DFT results

Formula & Space group & Method & Remark & m$_{e}$* [m_e] \\
\hline
Hg4BeS4Se & R3m & hybrid DFT (HSE06) & - & 0.09 \\
Ba2SnO4 & P21/m & DFT (r2SCAN) & - & 0.48 \\
Zr2PtS3Se3 & P3m1 & rVV10 & doubtful: the gap is so narrow that the bands may be inverted & 0.60 \\
Ca3CdO4 & Pm-3m & vdW-DF & - & 0.23 \\
ordered Rb$_{0.5}$K$_{1.5}$Po & No. 115 & r2SCAN+D3(BJ)-ATM & - & 0.27 \\
Zn$_{6}$HfO$_{8}$ & Fm$\bar{3}$m & DFT (PBEsol) & - & 0.21 \\
Cs$_{3}$F$_{2}$Cl & P$\bar{3}$m1 & DFT (r2SCAN) & - & 0.43 \\
Al$_{4}$Te$_{2}$SeS & R3m & r2SCAN+rVV10 & - & 0.45 \\
Ag2TaNb5O16 & P1 & DFT (r2SCAN) & - & 1.69 \\
Si$_{3}$GeS$_{8}$ & I$\bar{4}$2m & rVV10 & - & 0.42 \\
MgZn$_{2}$Se$_{3}$ & P6$_{3}$mc & OFR2 & - & 0.14 \\
Li$_{2}$LuBiTe$_{4}$ & P2/m & DFT (PBEsol) & doubtful & 0.23 \\